| formula | space group | case | functional | barrier for electrons from GaN by HSE06 [eV] | barrier for holes from GaN by HSE06 [eV] | limiting barrier from GaN by HSE06 at the most stable face [eV] |
|---|---|---|---|---|---|---|
| ThHf₂O₆ | Pbcn, No. 60 | (311) surface plane, against: GaN | band alignment (HSE06, as a correction to r2SCAN) | 1.90 | 1.46 | 1.46 |
| cubic lanthanum sesquioxide | Ia3̄, No. 206 | (111) surface plane | band alignment (HSE06, as a correction to r2SCAN) | 2.20 | -0.46 | -0.46 |